Task: estimate the evGW@r²SCAN result for SiH3Br (Cmc21) (at 1 GPa).
Answer: calculated band gap 8.4 eV

Task: estimate the DD-RSH-CAM result for Sc2AlN3 (Immm) (under uniaxial strain of +3.6% in the [010] direction).
Answer: calculated band gap 1.8 eV

Task: estimate the r2SCAN result for KHg2InSe4 (I222) (under +3% shear between [100] and [010]).
Answer: calculated band gap 1.7 eV

Q: What does HSE12 give for ordered Mg0.25Cd0.75O (P-43m) (ε = +1.5% along [110], all other strain components zero)?
A: The calculated band gap is 2.2 eV.

Task: estimate the HISS result for ordered Zn0.25Mg0.75Se0.25Te0.75 (Pmm2).
Answer: calculated band gap 2.8 eV

Task: estimate the SOGGA result for MnCo (Pmma) (at 4 GPa).
Answer: calculated band gap 0.0 eV

Q: What does PBEsol give for D019 WCo3 (under uniaxial strain of -1% in the [0001] direction)?
A: The calculated band gap is 0.0 eV.

Task: estimate the PBEsol result for PtPd2Si2 (P4/mbm).
Answer: calculated band gap 0.0 eV